Simulation summary

monoclinic Ag3C6K2Na (C2/m, monoclinic)
functional: MACE-MPA-0 (machine-learned potential)
Voigt–Reuss–Hill shear modulus: 17.99 GPa
VRH Young's modulus: 46.16 GPa
Poisson's ratio (Voigt–Reuss–Hill average): 0.283
aggregate compressional wave velocity VP: 4.502 km s⁻¹
transverse sound velocity vt of the polycrystalline aggregate: 2.478 km s⁻¹
Debye temperature from elastic constants: 287.2 K

tetragonal Ge2In2NY2 (I4/mmm, tetragonal)
functional: PET-OMAD-S (machine-learned potential)
V/N: 20.8 Å3/atom

monoclinic C12H4Br4O2 (P2_1/c, monoclinic), under 6 GPa
functional: rVV10
softest optical mode frequency at q = 0 (negative if unstable): 51.86 cm^-1

monoclinic C7H5F2NO (P2_1, monoclinic), under 2 GPa
functional: r²SCAN+D3(BJ)
longest F–X distance (X = first-shell neighbor): 1.344 angstrom
volume change: -10.22 %

C12H12S4 (P21/c), at 4 GPa
functional: optB88-vdW
calculated direct band gap: 1.050 eV

rhombohedral Hf3NbS8 (R-3m, rhombohedral)
functional: GGA-PBEsol
calculated Eg: 0.00 eV

trigonal Cr8Nb3Zn (P3m1, trigonal)
functional: PET-OMat-S (machine-learned potential)
bulk modulus K: 199 GPa

Ag5Pt5Sn2 (Pmmm)
functional: GGA-PBEsol
V/N: 16.6 Å3/atom